[DD-RSH-CAM] trigonal YOF, copper interstitial (remark: a lower state may be missing; this method missed its lab check on levels): zero-phonon energy for electron capture at a centre of charge +2 = 4.67 eV, E_rel (e⁻ capture at q = +2) = 1.51 eV, mean phonon energy E_ph for capture of an electron by the +2 charge state = 60 meV, Huang–Rhys factor S (lower bound, electron capture, q = +2) = 25.3, classical electron capture barrier ΔE_b (initial charge +2) = 1.64 eV, luminescence band maximum for radiative capture of an electron by the defect with charge +2 = 3.15 eV